When the reaction SiH2Cl2* → SiHCl2* + H* on Si-terminated C54-TiSi2(111) precovered with 10.3 Cl per nm² (1.36 nm² cell) is calculated with harmonic transition-state theory on rev-vdW-DF2 (remark: this method missed its lab check on clean surfaces' barriers; the surface itself rearranges; the layer rearranges into a higher form than its reference, and a lower one may exist; an adsorbed state may be short-lived; the layer rearranges into a lower form than its reference; the layer has a lower arrangement that the search missed; counts from the reactant's rearranged layer; the top may be too high, as its layer is in a higher form than the reactant's; may include a further rebuilding of the surface), the log10 of the backward rate constant in s⁻¹ (300 °C, per site at unit coverages) is -1.2.
When Nb–Br bond cleavage in adsorbed NbBr, leaving Nb* and Br*, on NbSi$_2$(10$\bar{1}$2) with Si termination is calculated with harmonic transition-state theory on rev-vdW-DF2 (remark: this method missed its lab check on barriers; the surface itself rearranges), the log10 of the backward rate constant in s⁻¹ (300 °C, per site at unit coverages) is 10.3.
We ran optB86b-vdW on r2SCAN geometries on Mo migration by the vacancy mechanism in Mo in Im-3m (self-diffusion) and found that its activation energy of diffusion with equilibrium vacancies is 4.08 eV.
When a complex of Fe incorporated on the Ga sublattice and a N-site vacancy in GaN (gallium nitride) (charge +2, spin 2, about Cs symmetry, nucleus: Ga with 4 N at 1.93 to 1.96 Å, 3.21 Å from the atom with the most spin, mean of 2 alike) is calculated with PBEsol on HSE06 geometries (remark: the isotropic part lacks core polarization), the isotropic ⁶⁹Ga hyperfine coupling a is 18.8 MHz and the axial ⁶⁹Ga hyperfine coupling b (A∥ = a + 2b) is 1.73 MHz.
When the reaction O-H* + Si(OH)(OtBu)3 → O-Si(OtBu)3* + H2O (Si(OH)(OtBu)3 = tris(tert-butoxy)(hydroxy)silane) on amorphous SiO$_2$ surface with an OH density of 4.1 nm⁻² (simulation cell cross-section 1.45 nm²) is calculated with rev-vdW-DF2//r2SCAN+rVV10 (remark: not checked against measurements; one patch of a glass that a learned potential made; the slab has a lower form), the reaction energy (from the separated reactants to the adsorbed products) is -1.05 eV, the reaction energy (from the separated reactants to the separated products) is -0.96 eV and the desorption energy of the gaseous product is 0.09 eV.
We ran rev-vdW-DF2//r2SCAN+rVV10 on the reaction O-H* + Ru(chd)(CO)3 → O-Ru(CO)3(chd·H)* (Ru(chd)(CO)3 = tricarbonyl(1,3-cyclohexadiene)ruthenium) on amorphous Al$_2$O$_3$ surface with an OH density of 7.2 nm⁻² (simulation cell cross-section 1.11 nm²) (remark: not checked against measurements; one patch of a glass that a learned potential made; the slab has a lower form) and found that its reaction energy (from the separated reactants to the adsorbed products) is 0.31 eV.
When Cl on the Si site at the coincidence interface between B20 CoSi(001) and Ti-terminated TiN(111) (lowest-energy site, one solute atom per 1.15 nm², 6:15 surface unit cell match, twist angle 0°, TiN strain 1.5% and -2.4%) is calculated with r2SCAN meta-GGA (remark: an idealized interface, with no sites tried inside the TiN; may not be fully relaxed; the host has moments that may be an artifact; the interface was relaxed in a higher electronic state), the shortest Cl-Co distance from the solute is 2.17 Å, the shortest Cl-Ti distance from the solute is 2.32 Å, the shortest Cl-Si distance from the solute is 2.67 Å, the Bader charge of the Cl solute is -0.80 e, the Hirshfeld magnetic moment of the Cl solute is 0.02 μB and the Voronoi volume of the Cl solute is 13.9 Å³.
When W (J ⟂ [100] within the (001) surface plane, single crystal, Fuchs-Sondheimer-type diffuse surfaces with p = 0) is calculated with r2SCAN + a Boltzmann size-effect model, the thin-film resistivity at 295 K (5 nm thick) is 15.5 μΩ cm, the thin-film resistivity at 295 K (10 nm thick) is 10.7 μΩ cm and the thin-film resistivity at 295 K (20 nm thick) is 7.85 μΩ cm.
We ran a collision-limit estimate on ωB97M(2)//PBE0-D3(BJ) with Lindemann falloff on the gas-phase reaction Ru(CH2CHCHCH2)(CO)3 → Ru(CO)3 + CH2CHCHCH2 (remark: not checked against measurements) and found that its log10 of an upper bound on the rate constant in s⁻¹ (300 °C, in 100 Pa of N2) is -7.1.
When an In atom (bonded to 6 O; 3.07 Å from the defect) at interstitial H (charge -1; as a hydroxyl; nearest metals Zn at 2.4 Å, Zn at 2.5 Å, Ga at 2.5 Å, Zn at 2.8 Å and In at 3.1 Å) in a-InGaZnO (In:Ga:Zn = 1:3:2) is calculated with LAK on r2SCAN geometries (remark: such values missed their lab check, which had only other elements; a learned potential made the glass; metals trap two of the electrons, and in HSE06 such forms are almost never as stable as charge +1; includes a lasting rearrangement of the glass), the quadrupole coupling C_Q of ¹¹⁵In is 106 MHz.
We ran PBE0-D3(BJ)/SMD//B3LYP-D4 with 12 explicit outer waters on the aqueous equilibrium [Hf(OH)6]²⁻ + C2H4O2 ⇌ [Hf(C2H3O2)(OH)5]²⁻ + H2O (ligand, in any protonation state: acetate) (remark: not checked against measurements, and ωB97M-V/SMD's mean absolute error on binding constants is 1.8 log units; a structure keeps a stray imaginary mode) and found that its log10 of the equilibrium constant at 25 °C is 5.1.
We ran r2SCAN meta-GGA on Sr-Ti co-doped wurtzite GaN with 4.17% Sr and 4.17% Ti on the cation sites (zero stress, single Ga$_{44}$Sr$_2$Ti$_2$N$_{48}$ SQS, monodomain state) (remark: the same calculation in r2SCAN+rVV10 missed its lab check) and found that its piezoelectric constant d33 is 3.1 pm/V, its piezoelectric constant d31 is -1.5 pm/V, its piezoelectric constant d15 is -3.2 pm/V and its piezoelectric constant d33,f of a clamped film (along c) is 2.24 pm/V.
When the initial uptake of tetrakis(dimethylamido)hafnium after the inhibitor chlorotrimethylsilane (100 Pa; a full layer wherever it stays) on bare W(110) versus amorphous Si3N4 with 4.3 NH2 and 4.3 NH per nm² (precursor at 10 Pa) is calculated with transition-state theory on rev-vdW-DF2//r2SCAN+rVV10 (no better than guessing on published processes) (remark: this method missed its lab check on sticking probabilities; first steps on ideal surfaces, not a film's selectivity; one patch of a glass that a learned potential made; the slab has a lower form; this approach missed its lab check on selectivity; uptake on W(110) may be too high), the log10 of the uptake rate on W(110) over that on Si3N4 (150 °C) is -7.7, the log10 of the uptake rate on W(110) over that on Si3N4 (250 °C) is -6.2 and the log10 of the uptake rate on W(110) over that on Si3N4 (350 °C) is -5.2.
When a recoiling O atom in HfO$_2$ (hafnium oxide) (192-atom monoclinic baddeleyite cell at 0 K, a < b < c setting, β = 99°, one event with 20.6 eV transferred to an atom bound to 4 Hf, knocked approximately 3° away from [$\bar{1}$00] and 43° away from a bonded neighbour, with the O atom 2.2 Å ahead lying 1.2 Å off the initial line of flight) is calculated with r2SCAN molecular dynamics, the number of vacant Hf sites left is 0.00, the number of vacant O sites left is 1, the number of atoms left out of place (interstitial, shifted or on another element's site) is 2, the number of atoms that took a like atom's site is 0.00 and the final distance of the struck atom from its site is 3.7 Å.
We ran ωB97M-V//ωB97X-D3(BJ) on gaseous IrO2Cl (name: chlorodioxoiridium) and found that its change in the cation's energy on relaxing from the neutral's geometry is -0.20 eV and its change in the anion's energy on relaxing from the neutral's geometry is -0.39 eV.
When polar orthorhombic (Pca21) HfO2 with Sc on 6.25% of the cation sites, compensating vacancies on 1.56% of the O sites and uncompensated vacancies on 1.56% of the O sites (stress-free, one quasi-random Hf30Sc2O62 cell, uniform polarization reversal with oxygen crossing the cation planes, through Pbcm) is calculated with HSE06 on r2SCAN+rVV10 geometries, the computed band gap (at the transition state) is 2.00 eV.